Calculated properties

With r2SCAN+rVV10, we obtain for Rh2ZrTe3 [P21/m] a layer spacing in the crystal of 6.44 Å and a shortest contact between layers of 3.53 Å.
Calculations on Ca3Cu2 [Cmc21, #36] with r2SCAN+rVV10 yield a layer spacing in the crystal of 11.10 Å and a shortest contact between layers of 3.87 Å.
Calculations on LiPH2Se2 [C2/m, #12] with r2SCAN+rVV10 yield a layer spacing in the crystal of 6.16 Å and a shortest contact between layers of 2.46 Å.
With r2SCAN+U+rVV10, we obtain for Ni3(PO4)2·8H2O [C2/m] a layer spacing in the crystal of 6.44 Å and a shortest contact between layers of 1.82 Å.
Calculations on PdRhTe4 [P2/m, #10] with r2SCAN+rVV10 yield a layer spacing in the crystal of 5.25 Å and a shortest contact between layers of 3.26 Å.
Calculations on In(SeH)Se [Pc, #7] with r2SCAN+rVV10 yield a layer spacing in the crystal of 6.87 Å and a shortest contact between layers of 3.35 Å.
With r2SCAN+rVV10, we obtain for C17H17NO4Zn [C2, #5] a layer spacing in the crystal of 16.38 Å and a shortest contact between layers of 2.25 Å.
Calculations on SnSbTe3 [P21/m] with r2SCAN+rVV10 yield a layer spacing in the crystal of 10.39 Å and a shortest contact between layers of 3.86 Å.
With r2SCAN+rVV10, we obtain for ScPSe2S2 [P-1, #2] a layer spacing in the crystal of 6.68 Å and a shortest contact between layers of 3.58 Å.
Calculations on NbTe3 [Cmcm] with r2SCAN+rVV10 yield a layer spacing in the crystal of 6.77 Å and a shortest contact between layers of 3.94 Å.
Calculations on Sn2SbSe6 [C2/m] with r2SCAN+rVV10 yield a layer spacing in the crystal of 6.24 Å and a shortest contact between layers of 3.61 Å.
Calculations on HgSe [Pnma, #62] with r2SCAN+rVV10 yield a layer spacing in the crystal of 4.17 Å and a shortest contact between layers of 3.27 Å.
Calculations on ordered TiSe0.5S1.5 [Pm, #6] with r2SCAN+rVV10 yield a layer spacing in the crystal of 5.86 Å and a shortest contact between layers of 3.51 Å.
With r2SCAN+rVV10, we obtain for C5H6N3NaO7 [P21/m, #11] a layer spacing in the crystal of 7.00 Å and a shortest contact between layers of 1.92 Å.
With r2SCAN+rVV10, we obtain for Nb2RhSe6 [C2/m] a layer spacing in the crystal of 6.26 Å and a shortest contact between layers of 3.49 Å.
With r2SCAN+rVV10, we obtain for C [P63/mmc, #194] a layer spacing in the crystal of 3.34 Å and a shortest contact between layers of 3.34 Å.
With r2SCAN+rVV10, we obtain for Ba2SrPt [Cmcm] a layer spacing in the crystal of 7.28 Å and a shortest contact between layers of 4.53 Å.
Calculations on Be(H2PO2)2 [P41212] with r2SCAN+rVV10 yield a layer spacing in the crystal of 4.76 Å and a shortest contact between layers of 2.52 Å.
With r2SCAN+rVV10, we obtain for V2O5 [P21/c] a layer spacing in the crystal of 3.67 Å and a shortest contact between layers of 2.89 Å.
Calculations on C4H10CoKN2O7 [P2/c, #13] with r2SCAN+U+rVV10 yield a layer spacing in the crystal of 7.33 Å and a shortest contact between layers of 1.77 Å.
With r2SCAN+rVV10, we obtain for ordered Sr1.5Ca0.5Pd [C2/m, #12] a layer spacing in the crystal of 7.69 Å and a shortest contact between layers of 4.11 Å.
With r2SCAN+rVV10, we obtain for TaNiS5 [Cmcm, #63] a layer spacing in the crystal of 6.03 Å and a shortest contact between layers of 3.62 Å.
With r2SCAN+rVV10, we obtain for CuTe [Pmmn, #59] a layer spacing in the crystal of 7.06 Å and a shortest contact between layers of 4.14 Å.
With r2SCAN+rVV10, we obtain for NpOI [P4/nmm, #129] a layer spacing in the crystal of 8.92 Å and a shortest contact between layers of 4.21 Å.
With r2SCAN+rVV10, we obtain for Ti2PS10 [P21212, #18] a layer spacing in the crystal of 7.20 Å and a shortest contact between layers of 3.21 Å.
Calculations on CsC4O3SF9 [P21, #4] with r2SCAN+rVV10 yield a layer spacing in the crystal of 16.42 Å and a shortest contact between layers of 2.87 Å.
Calculations on CrGeOS [R3m] with r2SCAN+rVV10 yield a layer spacing in the crystal of 7.66 Å and a shortest contact between layers of 3.52 Å.
With r2SCAN+rVV10, we obtain for NiCoTe4 [P2/m, #10] a layer spacing in the crystal of 5.40 Å and a shortest contact between layers of 3.46 Å.
Calculations on Ba2PtGe [R3m, #160] with r2SCAN+rVV10 yield a layer spacing in the crystal of 8.83 Å and a shortest contact between layers of 5.31 Å.
Calculations on Ta2PdSe5 [Cmcm, #63] with r2SCAN+rVV10 yield a layer spacing in the crystal of 6.55 Å and a shortest contact between layers of 3.64 Å.
Calculations on Ta2RhSe6 [C2/m] with r2SCAN+rVV10 yield a layer spacing in the crystal of 6.28 Å and a shortest contact between layers of 3.52 Å.
With r2SCAN+rVV10, we obtain for AgTa2Se2S4 [C2/m, #12] a layer spacing in the crystal of 5.96 Å and a shortest contact between layers of 3.54 Å.